Computed values

Crystal; Space group; Method; Modulus of rigidity [GPa]; Modulus of elasticity [GPa]
1T-IrTe₂; -; r2SCAN+D4; 26; 69
Fe₃CrO₆; #119; r2SCAN+U; 64; 170
Ca4SiN4; P-1; DFT-r2SCAN; 45; 116
TiV₂MoO₁₀; #7; r2SCAN+rVV10; 34; 82
HfTi₂C₃; #164; DFT-r2SCAN; 189; 453
GaAlSe₃; #62; r2SCAN+rVV10; 22; 57
La4PdCu2Si3HCl; R3m; DFT-PBEsol; 42; 106
La₂Rh; #166; DFT-r2SCAN; 13; 34
YNi4Ge; Cmmm; DFT-r2SCAN; 73; 190
orthorhombic FeSe₂; -; r2SCAN+rVV10; 105; 248
RhGeTe; #14; r2SCAN+rVV10; 75; 187
Li₃InV₂O₈; #12; DFT-r2SCAN; 41; 105